| formula | symmetry | system | theory | remark | result |
|---|---|---|---|---|---|
| InTeS (110) surface | P21/c, No. 14 | 8.4 Å thick film | r2SCAN+D4 | doubtful: it includes the strain energy of another functional's geometry | surface energy 0.4 J/m² |
| ordered Mg0.5Hg0.5S (010) surface | Cm, No. 8 | 9.4 Å thick film | mTASK | doubtful: the cell's symmetry or starting geometry may have kept it from a lower structure | conduction band minimum below the vacuum level 3.5 eV |